Relaxed structures from a DFT study of gaseous Mn(CF3)(CO)4; name: tetracarbonyl(trifluoromethyl)manganese

They can include metastable forms and fragments. An ion may have rearranged or come apart. Learned potentials proposed many of the starting structures.

The neutral form of Mn(CF3)(CO)4 (5 C, 3 F, 1 Mn and 4 O atoms, singlet), relaxed in ωB97X-D3(BJ):
13
pbc="F F F"
Mn 0.073 0.341 -0.032
F -0.231 -0.216 2.187
C -0.343 -1.191 1.142
F -1.569 -1.735 1.289
F 0.528 -2.169 1.469
C -1.778 0.662 -0.183
O -2.889 0.839 -0.326
C 0.065 -0.388 -1.687
O 0.047 -0.897 -2.708
C 0.477 2.079 -0.572
O 0.725 3.139 -0.907
C 1.898 -0.094 0.137
O 2.996 -0.37 0.191

The cation of Mn(CF3)(CO)4 (5 C, 3 F, 1 Mn and 4 O atoms, charge +1, doublet), relaxed in ωB97X-D3(BJ):
13
pbc="F F F"
Mn 0.072 0.366 0.013
F -0.221 -0.277 2.059
C -0.347 -1.258 1.029
F -1.563 -1.775 1.11
F 0.537 -2.213 1.267
C -1.842 0.733 -0.09
O -2.946 0.931 -0.159
C 0.022 -0.584 -1.67
O -0.016 -1.183 -2.618
C 0.52 2.285 -0.586
O 0.764 3.322 -0.932
C 1.966 -0.048 0.229
O 3.055 -0.298 0.346

The anion of Mn(CF3)(CO)4 (5 C, 3 F, 1 Mn and 4 O atoms, charge -1, doublet), relaxed in ωB97X-D3(BJ):
13
pbc="F F F"
Mn 0.092 0.418 -0.111
F -0.33 -0.749 2.506
C -0.327 -1.138 1.172
F -1.559 -1.757 1.024
F 0.551 -2.211 1.16
C -1.681 0.898 -0.003
O -2.792 1.203 0.017
C 0.022 -0.599 -1.592
O -0.023 -1.257 -2.542
C 0.47 1.972 -0.952
O 0.711 2.962 -1.506
C 1.871 0.196 0.306
O 2.995 0.061 0.521

The neutral form of Mn(CF3)(CO)3 (4 C, 3 F, 1 Mn and 3 O atoms, singlet), relaxed in ωB97X-D3(BJ):
11
pbc="F F F"
Mn 0.356 -0.048 0.229
F 1.41 -0.265 -1.576
C 0.06 -0.934 -1.481
F -0.613 -0.499 -2.539
F 0.327 -2.227 -1.692
C -0.756 1.336 -0.066
O -1.476 2.194 -0.262
C -0.831 -0.742 1.399
O -1.604 -1.19 2.105
C 1.294 0.889 1.54
O 1.833 1.485 2.343

The cation of Mn(CF3)(CO)3 (4 C, 3 F, 1 Mn and 3 O atoms, charge +1, sextet), relaxed in ωB97X-D3(BJ):
11
pbc="F F F"
Mn 0.249 0.072 -0.022
F 1.671 -0.118 -1.149
C -0.869 -1.319 -1.515
F -1.352 -0.917 -2.624
F -0.739 -2.586 -1.56
C -1.292 1.842 -0.249
O -2.014 2.678 -0.401
C 0.065 -1.356 1.834
O 0.015 -2.066 2.693
C 1.714 1.574 1.295
O 2.55 2.196 1.697

The anion of Mn(CF3)(CO)3 (4 C, 3 F, 1 Mn and 3 O atoms, charge -1, doublet), relaxed in ωB97X-D3(BJ):
11
pbc="F F F"
Mn 0.382 0.156 0.24
F 1.579 -0.963 -1.797
C 0.187 -0.886 -1.494
F -0.351 -0.356 -2.641
F -0.211 -2.201 -1.538
C -0.73 1.517 -0.078
O -1.525 2.349 -0.214
C -0.644 -0.826 1.323
O -1.388 -1.383 2.014
C 1.119 1.018 1.64
O 1.582 1.575 2.545
